Calculated properties

formula, space group, theory, result
BCoHO₃, No. 2, DFT (r2SCAN), volume 9.1 Å3/atom
Fe₃O₈Sr₂Y, No. 123, a test of r2SCAN+U's magnetic order (no splitting calculated), average altermagnetic spin splitting (HSE06) 0.000 eV
BaPtSi, No. 187, DFT (r2SCAN), density ρ 7.80 g/cm3; DOS(E_F) 0.93 per eV per atom
CrCs₃F₉Mo, No. 160, DFT (PBE), density ρ 4.17 g/cm3; decomposition energy (negative if stable) 35 meV per atom; cohesive energy E_c 4.31 eV per atom